Computed values

With a mean-field microkinetic model on RPBE//rev-vdW-DF2 (worse than guessing on published processes), we obtain for W growth on W(110) by thermal ALD, half-cycle A: W(C6H6)2, half-cycle B: N2H4 (doses: 10 Pa for 2 s then 100 Pa for 10 s, with 5 s purges) (remark: this model missed its lab check; the model has no sink for the precursor's carbon, so any that stays limits growth; saturation is unsure, as dense layers rebuild the surface; no growth of W; that may be false, as this functional puts deposition too far uphill) a net W growth per cycle (100 °C) of 0.00 atoms/nm², a net W growth per cycle (200 °C) of 0.00 atoms/nm², a net W growth per cycle (300 °C) of 0.00 atoms/nm² and a net W growth per cycle (400 °C) of 0.0054 atoms/nm².